Simulation summary

Q: What does ωB97M-V//ωB97X-D3(BJ) give for gaseous V(OH)2⁺ (cation of: dihydroxovanadium)?
A: The 2S+1 (ground state) is 3.

Task: estimate the ωB97M-V//ωB97X-D3(BJ) result for gaseous ReO(NMe2)⁻ (anion of: (dimethylamido)oxorhenium).
Answer: 2S+1 (ground state) 2

Task: estimate the ωB97M-V//PBE0-D3(BJ) result for gaseous Ag(iPr-amd) (iPr-amd: N,N'-diisopropylacetamidinato).
Answer: ground-state 2S+1 1

Task: estimate the ωB97M-V//ωB97X-D3(BJ) result for gaseous RuBr2(CO)3 (name: dibromotricarbonylruthenium).
Answer: 2S+1 (ground state) 1

Q: What does ωB97M-V//ωB97X-D3(BJ) give for gaseous W(CO)2⁺ (cation of: dicarbonyltungsten) (remark: a ground state's spin is unsure)?
A: The 2S+1 (ground state) is 4.

Q: What does ωB97M-V//ωB97X-D3(BJ) give for gaseous RuH3⁺ (rearranged, cation of: ruthenium trihydride)?
A: The 2S+1 (ground state) is 3.

Task: estimate the ωB97M-V//ωB97X-D3(BJ) result for gaseous MoCp2(OMe)⁻ (anion of: bis(cyclopentadienyl)(methoxo)molybdenum).
Answer: 2S+1 (ground state) 1

Task: estimate the ωB97M-V//ωB97X-D3(BJ) result for gaseous RhBr4⁻ (anion of: rhodium tetrabromide) (remark: a ground state's spin is unsure).
Answer: 2S+1 (ground state) 3

Task: estimate the ωB97M-V//ωB97X-D3(BJ) result for gaseous Ti(OEt)2⁺ (cation of: diethoxotitanium).
Answer: 2S+1 (ground state) 2

Task: estimate the ωB97M-V//ωB97X-D3(BJ) result for gaseous Mo(NH2)3⁺ (cation of: triamidomolybdenum).
Answer: 2S+1 (ground state) 3

Q: What does ωB97M-V//ωB97X-D3(BJ) give for gaseous SeOBr⁻ (anion of: bromooxoselenium) (remark: a ground state's spin is unsure)?
A: The 2S+1 (ground state) is 3.

Task: estimate the ωB97M-V//ωB97X-D3(BJ) result for gaseous Rh(MeCp)2 (name: bis(methylcyclopentadienyl)rhodium).
Answer: 2S+1 (ground state) 2

Task: estimate the ωB97M-V//ωB97X-D3(BJ) result for gaseous TaO⁻ (anion of: tantalum monoxide).
Answer: 2S+1 (ground state) 3

Task: estimate the ωB97M-V//ωB97X-D3(BJ) result for gaseous HfI3.
Answer: multiplicity of the electronic ground state 2

Task: estimate the ωB97M-V//ωB97X-D3(BJ) result for gaseous CrCl⁺ (cation of: chromium monochloride).
Answer: 2S+1 (ground state) 5

Q: What does ωB97M-V//ωB97X-D3(BJ) give for gaseous TiCl(NMe2)2⁻ (anion of: chlorobis(dimethylamido)titanium) (remark: a ground state's spin is unsure)?
A: The 2S+1 (ground state) is 3.

Q: What does ωB97M-V//ωB97X-D3(BJ) give for gaseous Ni(OH)⁺ (cation of: hydroxonickel)?
A: The 2S+1 (ground state) is 3.

Q: What does ωB97M-V//ωB97X-D3(BJ) give for gaseous TiCpCl (name: chloro(cyclopentadienyl)titanium)?
A: The 2S+1 (ground state) is 3.

Q: What does ωB97M-V//ωB97X-D3(BJ) give for gaseous HfF3(NH3)⁻ (anion of: amminetrifluorohafnium)?
A: The 2S+1 (ground state) is 1.

Task: estimate the ωB97M-V//ωB97X-D3(BJ) result for gaseous Ni(iPr-amd)⁻ (rearranged, anion of: (N,N'-diisopropylacetamidinato)nickel) (remark: spin-contaminated; lacks the spin-orbit correction).
Answer: 2S+1 (ground state) 1

Q: What does ωB97M-V//ωB97X-D3(BJ) give for gaseous ZrCl(OEt)⁻ (anion of: chloro(ethoxo)zirconium)?
A: The 2S+1 (ground state) is 2.

Q: What does ωB97M-V//ωB97X-D3(BJ) give for gaseous In(vinyl) (name: vinylindium)?
A: The 2S+1 (ground state) is 1.

Task: estimate the ωB97M-V//ωB97X-D3(BJ) result for gaseous Co(NMe2)⁻ (anion of: (dimethylamido)cobalt).
Answer: 2S+1 (ground state) 4

Q: What does ωB97M-V//ωB97X-D3(BJ) give for gaseous Mo(cyclo[NSiH2NHSiH2])Cl4?
A: The multiplicity of the electronic ground state is 2.

Task: estimate the ωB97M-V//ωB97X-D3(BJ) result for gaseous PbBr⁻ (anion of: lead monobromide).
Answer: 2S+1 (ground state) 3

Q: What does ωB97M-V//ωB97X-D3(BJ) give for gaseous CHClI⁻ (anion of: chloroiodomethyl radical)?
A: The 2S+1 (ground state) is 1.

Task: estimate the ωB97M-V//ωB97X-D3(BJ) result for gaseous Zr(OMe)⁻ (anion of: methoxozirconium).
Answer: 2S+1 (ground state) 3

Q: What does ωB97M-V//ωB97X-D3(BJ) give for gaseous ReF⁺ (cation of: rhenium monofluoride)?
A: The 2S+1 (ground state) is 6.

Task: estimate the ωB97M-V//ωB97X-D3(BJ) result for gaseous RuI2(CO)3⁻ (anion of: tricarbonyldiiodoruthenium).
Answer: 2S+1 (ground state) 2

Task: estimate the ωB97M-V//ωB97X-D3(BJ) result for gaseous WClBr2⁺ (cation of: dibromochlorotungsten) (remark: a ground state's spin is unsure).
Answer: 2S+1 (ground state) 3

Q: What does ωB97M-V//ωB97X-D3(BJ) give for gaseous RuBr3 (name: ruthenium tribromide)?
A: The 2S+1 (ground state) is 4.

Task: estimate the ωB97M-V//ωB97X-D3(BJ) result for gaseous CoF2(OH) (name: difluoro(hydroxo)cobalt).
Answer: 2S+1 (ground state) 5